Calculated properties

An In atom (bonded to 6 O; 3.56 Å from the defect) at an O vacancy (charge 0; the missing O was bonded to 2 In and 1 Ga; nearest metals Ga at 1.1 Å, In at 2.0 Å, In at 3.0 Å, Zn at 3.2 Å and In at 3.6 Å) in melt-quenched amorphous InGaZnO4 (quench rate 270 K/ps) was studied in LAK on r²SCAN geometries (remark: such values missed their lab check, which had only other elements; a learned potential made the glass; includes a lasting rearrangement of the glass), where its ¹¹⁵In NQCC (C_Q) equals -125 MHz. thiophene adsorbed on dried amorphous SiO2, with strained, exposed Si and 1.4 free OH per nm² (coverage 0.69 per nm², intact) was studied in r²SCAN+rVV10 (remark: one small patch, and a learned potential made the glass; the surface is metastable, as it has a lower form), where its E_def,surf equals 0.02 eV, its E_def(adsorbate) equals 0.00 eV, its interaction energy between the deformed adsorbate and the deformed surface equals -0.65 eV and its nonlocal vdW term of the adsorption energy equals -0.34 eV.